Calculated properties

According to DFT (r2SCAN), Zn2Ga5Al5 [C2/m] has a lightness in the CIE L*a*b* color space of 94, a redness (a*) of 0.00, a CIELAB b* of -1 and a metric chroma C*$_{ab}$ of 1.
At the DFT (r2SCAN) level, tetragonal Ta-Mn-Ru compound Ta$_6$MnRu [I4/mmm] shows a lightness in the CIE L*a*b* color space of 79, a redness (a*) of 1, a CIELAB b* of 1 and a metric chroma C*$_{ab}$ of 2.